{"compound": "Pt5Al3", "space_group": "Pbam, No. 55", "system": "Tl incorporated on the Al sublattice (Tl_Al) (next to 2 Al and 10 Pt), substitution level 1/12", "method": "hybrid DFT (HSE06)", "density of states within about 0.4 eV of the Fermi level [states/eV per atom]": 0.228}
{"compound": "CdZnTe2", "space_group": "Pmc21", "method": "HSE12s", "calculated smallest direct gap [eV]": 1.864}
{"compound": "Zr2PtGe2", "space_group": "P4/mbm", "system": "(100) surface, 9.8 Å film", "method": "DFT (r2SCAN)", "density of states within about 0.2 eV of the Fermi level [states/eV per atom]": 0.569}
{"compound": "Pd7SnP2 (110)", "space_group": "Fmmm, No. 69", "system": "7.9 Å thin film", "method": "hybrid DFT (HSE06)", "remark": "doubtful: it includes the strain energy of another functional's geometry", "surface energy [J/m2]": 1.06}
{"compound": "Gd3GaO", "space_group": "C222, No. 21", "system": "Al incorporated on the Ga sublattice (Al_Ga), substitution level 1/6", "method": "DFT (r2SCAN)", "density of states within about 0.4 eV of the Fermi level [states/eV per atom]": 0.534, "net spin moment of the cell [μB]": 0.072, "largest spin moment on one atom [μB]": 7.096}
{"compound": "VZrCN", "space_group": "R-3m", "system": "(11-20) surface, 4.6 Å film", "method": "DFT (PBEsol)", "work function [eV]": 3.58}
{"compound": "SrHfPd2", "space_group": "P4/mmm, No. 123", "method": "MACE-MPA-0 (machine-learned potential)", "formation energy [eV/atom]": -0.64}
{"compound": "Ba4PtAg2", "space_group": "P-1, No. 2", "system": "neutral vacant Ba site (Va_Ba) (next to 3 Ag and 2 Pt), 35-atom simulation cell", "method": "hybrid DFT (HSE06)", "density of states within about 0.4 eV of the Fermi level [states/eV per atom]": 0.517}
{"compound": "NbAu2", "space_group": "I4/mmm", "method": "DFT (PBEsol)", "bulk modulus [GPa]": 188}
{"compound": "SrNi4O8", "space_group": "R-3m, No. 166", "system": "S incorporated on the Ni sublattice (S_Ni) (site 1 of 2), substitution level 1/8", "method": "PBEsol+DMFT", "largest lasting moment of a d shell in the paramagnet [μB]": 1.720, "largest instantaneous moment of a d shell [μB]": 1.802}
{"compound": "Ti4ZnN2", "space_group": "Cmcm", "system": "neutral Zn-on-Ti antisite (14-fold site), 42-atom cell", "method": "DFT (r2SCAN)", "largest shift of a host atom [Å]": 0.161}
{"compound": "In5PAs3Sb (010)", "space_group": "Imm2, No. 44", "system": "8.7 Å thin film", "method": "DFT (LDA)", "calculated smallest direct gap [eV]": 0.581}
{"compound": "Lu2Ni2In", "space_group": "P4/mbm, No. 127", "method": "hybrid DFT (HSE06)", "calculated band gap [eV]": 0.00}
{"compound": "Ir2CoNiAl4", "space_group": "P4/mmm, No. 123", "method": "DFT (LDA)", "density of states within about 0.4 eV of the Fermi level [states/eV per atom]": 0.430, "largest spin moment on one atom [μB]": 0.003}
{"compound": "BiSbAs2", "space_group": "Pm, No. 6", "system": "Ge incorporated on the As sublattice (Ge_As) (next to 2 Bi and 4 Sb), substitution level 1/16", "method": "r²SCAN+SOC", "remark": "doubtful: it includes the strain energy of another functional's geometry", "substitution energy [eV]": 0.41}
{"compound": "Mg2SiO4", "space_group": "Fddd", "system": "(010) surface, 11.6 Å film", "method": "MACE-MPA-0+D3(BJ) (machine-learned potential)", "surface energy [J/m2]": 1.17}